Computed values

According to HSE06, Zn4Se3S in P-43m (remark: doubtful: it includes the strain energy of another functional's geometry) has an E_mix (ref. ZnSe and ZnS, both F-43m) of 6.280 meV per atom.